Computed values

PET-OMAD-S (machine-learned potential) gives NaTaN2 (space group R-3m) ((11-20)-plane biaxial strain: -0.8%) an average volume per atom of 12 A^3/atom.